With revPBE, we obtain for HfO$_2$ (P4$_2$/nmc, no. 137) an average electron effective mass of 0.90 mₑ.
Calculations on HfTiSi$_2$O$_8$ (I$\bar{4}$m2, no. 119) with GGA-PBE (remark: doubtful) yield an average electron effective mass of 3.51 mₑ.
With rev-vdW-DF2, we obtain for W$_2$Se$_3$Te (P3m1, no. 156) (-1% [11$\bar{2}$0] uniaxial strain) (remark: doubtful) an average electron effective mass of 0.47 mₑ.
With rev-vdW-DF2, we obtain for WMo$_3$Te$_8$ (Imm2, no. 44) ((001) in-plane biaxial strain of -3.6%) an average electron effective mass of 0.45 mₑ.
Calculations on Ga$_3$AlAs$_4$ (R3m, no. 160) with GGA-PBEsol yield an average electron effective mass of 0.04 mₑ.
Calculations on HfSiC$_2$ (P3m1, no. 156) with r²SCAN yield an average electron effective mass of 0.84 mₑ.
With GLLB-SC, we obtain for a 2D sheet of Mo$_2$S$_3$Te (strained +3% along both in-plane axes) an average electron effective mass of 0.40 mₑ.
Calculations on BaMgFeH$_6$ (F$\bar{4}$3m, no. 216) with GGA-PBE yield an average electron effective mass of 1.04 mₑ.
Calculations on Ge$_3$Si$_{11}$ (Imm2, no. 44) (under an applied pressure of 1.5 GPa) with r²SCAN+rVV10 yield an average electron effective mass of 0.28 mₑ.
Calculations on CdZnS2 (P-4m2) (at 3 GPa) with GGA-PBEsol yield an average electron effective mass of 0.15 mₑ.
With GGA-PBEsol, we obtain for InGaAl2N4 (P3m1) an average electron effective mass of 0.20 mₑ.
With GGA-PBEsol, we obtain for GaAl2B2N5 (Cm) (+2% uniaxial strain along [001]) an average electron effective mass of 0.41 mₑ.